Simulation summary

Formula; Symmetry; Case; Functional; Remark; Result
InBiTa2O8; P-1; +0.8% biaxial strain parallel to (001); MACE-MPA-0 (machine-learned potential); -; lowest Γ-point phonon frequency excluding acoustic modes (imaginary reported as negative) 49.81 1/cm
ScIrSn; F-43m; -; MS2; -; V/N 21.0 Å³ per atom
SiSb2Te4; R-3m; -; LDA; doubtful: it includes the strain energy of another functional's geometry; ΔHf -0.04 eV atom⁻¹
Ba2SrNiO4; C2/c; -; LDA+U; doubtful: it includes the strain energy of another functional's geometry; ΔE_mix vs. R-3c Ba3NiO4 and R-3c Sr3NiO4 18.26 meV per atom
ZrTiCSe; R3m; -; r²SCAN; -; "D(E) averaged from about 0.2 eV below to about 0.2 eV above EF 0.185 states/eV per atom; average electron speed at the Fermi level 3.251 10⁵ m/s"
Tl2ZnF4; I4/mmm; on the lattice of K2ZnF4; HSE06; -; theoretical direct gap Eg,dir 4.586 eV
rhombohedral Al4C3; R-3m; -3% biaxial strain in the (10-10) plane, other dimensions held; PET-MAD-S 1.6 (machine-learned potential); -; "total energy per atom referenced to zero strain 25.10 meV per atom; mean in-plane stress (negative in compression) -12.34 GPa"
Cu3Sn4; C2/m; +2.25% [100]/[010] shear strain; PBEsol; -; theoretical bandgap 0.00 eV